Simulation summary

Task: estimate the GGA-PBEsol result for Ga₃AlAs₃N (Pm, #6).
Answer: alloy formation enthalpy from the Pm parent compounds Ga₃AlN₄ and Ga₃AlAs₄ 181.0 meV per atom